DFT results

We ran HSE06 ΔSCF on r2SCAN+rVV10 geometries on a surface N atom (bonded to 2 H and Si, and to Hf of the adsorbate; donating an H bond to Cl, donating an H bond to N; level with the adsorbate-free surface's top heavy atom; one of 3 alike) beside the adsorbed product of the step N-HfCl3* + NH3 → N-HfCl2(NH2)* + HCl (earlier: HfCl4 binds at N-H and loses Cl as HCl) on β-Si3N4(0001) with 6.0 NH2 and 6.0 NH per nm² (coverage 0.67 per nm²) (remark: its lab check passed, but had no case like this; the product may have lower forms) and found that its binding energy Eb of the nitrogen 1s level with respect to the vacuum level of the surface without adsorbates (calibrated to one measured line) is 402.16 eV and its N 1s BE shift from the substrate signal is 1.72 eV.

We ran PBEsol on tetragonal SrZn11 intermetallic (I4_1/amd, tetragonal) (r2SCAN structure) and found that its ⟨vF⟩ is 8.31 ×10⁵ m/s.

We ran PBEsol on the band of the Ge-H stretch of GeH bonded to three Ge (4 modes per cell) at the reacting site after the step Ge-H* + Hf(NEtMe)4 → Ge-Hf(NEtMe)3* + HNEtMe on dimerized Ge(100) slab (2×1 reconstruction, one terminal H per dimer atom) (1.3 nm² cell) (remark: not checked against measurements; the product may have lower forms) and found that its infrared intensity per cell for polarization perpendicular to the surface is 69 km/mol.

When the etch step (*Ge)(*Si)SiF2 + HF(g) → (*Ge)SiF3 + *SiH (HF breaking the Si-Si back bond; once the site has reacted with 1 HF) on H-terminated Si0.5Ge0.5(100)-(2×1) with one H per dimer atom (at the Si that starts bonded to F at 1.60, F at 1.61, Si at 2.35 and Ge at 2.39 Å, whose 2.35 Å bond breaks, 1.22 nm² cell) is calculated with transition-state theory on RPBE//r2SCAN+rVV10 (remark: r2SCAN+rVV10 missed its lab check on barriers; one random arrangement of the alloy), the log10(r/s⁻¹) for barrier crossing per vacant site from the gas at 1 Torr and 25 °C is -21.7, the log10(r/s⁻¹) for barrier crossing per vacant site from the gas at 1 Torr and 250 °C is -11.1 and the log10(r/s⁻¹) for barrier crossing per vacant site from the gas at 1 Torr and 600 °C is -5.4.